Task: estimate the r2SCAN ΔSCF on HSE06+D3(BJ) geometries result for an S atom (bonded to 3 W at 2.36 to 2.37 Å; 3.2 Å from the defect's centre; 1.4 Å into the monolayer WS2 from the other interface) at an S vacancy (charge 0; 1.5 Å into the monolayer WS2 from the interface) in a stack of single-layer WS₂ with an amorphous HfO₂ overlayer (remark: atoms' shifts narrowly missed their lab check; one small model of the interface).
Answer: change in the same atom's S 2p binding energy on introducing the defect -0.10 eV

Q: What does PBEsol ΔSCF on HSE06+D3(BJ) geometries give for an S atom (bonded to 3 Mo at 2.37 to 2.38 Å; 2.8 Å from the defect's centre; 1.5 Å into the monolayer MoS2 from the interface) at an S vacancy with added 2 F (charge -1; spin moment 1 μB; 0.7 Å into the monolayer MoS2 from the interface) in a stack of single-layer MoS₂ with an amorphous SiO₂ overlayer (remark: atoms' shifts narrowly missed their lab check; one small model of the interface; the mean of any spin-split line; includes a wider rearrangement of the stack; atoms move off their sites)?
A: The S 2p core-level binding-energy shift relative to the mean line inside the defect-free monolayer MoS₂ is -0.32 eV.

Task: estimate the PBEsol ΔSCF on r2SCAN geometries result for a complex of a substitutional sulfur impurity and a substitutional aluminum impurity in cubic diamond (carbon) (charge +1, atom: S with 3 C at 1.70 Å and 1 Al at 2.06 Å, part of the defect) (remark: such values missed their lab check, which had only other elements; one k-point can split like atoms by about 0.3 eV).
Answer: S 2p core-level binding energy shift relative to substitutional S on the C site in charge state +2 -2.84 eV

Q: What does r2SCAN ΔSCF give for S on C's site next to a vacancy of C in 4H-SiC in P63mc (4H polytype, charge +2, on the C site with 4 Si at 1.89 Å and the C site with 4 Si at 1.88 to 1.90 Å, atom: S with 4 Si at 2.17 to 2.39 Å, part of the defect) (remark: such values missed their lab check, which had only other elements)?
A: The S 2p core-level binding energy shift relative to substitutional S on the C site in charge state +2 is -0.40 eV, the initial-state contribution to the S 2p core-level shift relative to substitutional S on the C site in charge state +2 is -0.26 eV and the final-state contribution to the S 2p core-level shift relative to S on the C site in charge state +2 is -0.14 eV.

Q: What does HSE06 ΔSCF on r2SCAN geometries give for a complex of a sulfur-for-nitrogen substitution and a beryllium-for-aluminum substitution in AlN (aluminum nitride) (charge 0, atom: S with 1 Be at 2.12 Å and 3 Al at 2.20 to 2.24 Å, part of the defect) (remark: such values missed their lab check, which had only other elements)?
A: The S 2p core-level binding energy shift relative to substitutional S on the N site in charge state +1 is -0.89 eV.

Task: estimate the HSE06 ΔSCF on r2SCAN geometries result for P on S's site in zinc-blende ZnS in F-43m (charge -1, atom: S with 4 Zn at 2.31 to 2.38 Å, 3.8 Å from the defect) (remark: such values missed their lab check, which had only other elements).
Answer: S 2p binding energy shift with respect to the pristine bulk -0.47 eV

Q: What does PBEsol ΔSCF on r2SCAN geometries give for a complex of the hydrogen interstitial and a tantalum-for-tungsten substitution in tungstenite (tungsten disulfide) in P6₃/mmc (2H polytype, at the measured lattice, charge 0, atom: S with 2 W at 2.41 Å and 1 Ta at 2.42 Å, 2.4 Å from the defect) (remark: such values missed their lab check, which had only other elements)?
A: The S 2p binding energy shift with respect to the pristine bulk is -0.24 eV.

Q: What does PBEsol ΔSCF on r2SCAN geometries give for a complex of a tungsten-for-hafnium substitution and a sulfur-for-oxygen substitution in monoclinic hafnium oxide in P2₁/c (charge +2, on the O site with 3 Hf at 2.04 to 2.14 Å, atom: S with 1 W at 2.28 Å, 4 Hf at 2.43 to 3.21 Å and 7 O at 2.60 to 2.92 Å, part of the defect) (remark: such values missed their lab check, which had only other elements)?
A: The S 2p core-level binding energy shift relative to substitutional S on the O site in charge state 0 is 0.97 eV.

Q: What does HSE06 ΔSCF on r2SCAN geometries give for a complex of the hydrogen interstitial and a sulfur-for-arsenic substitution in GaAs (gallium arsenide) (charge 0, atom: S with 3 Ga at 2.39 Å, part of the defect) (remark: such values missed their lab check, which had only other elements; one k-point can split like atoms by about 0.3 eV)?
A: The S 2p core-level binding energy shift relative to substitutional S on the As site in charge state +1 is -0.73 eV.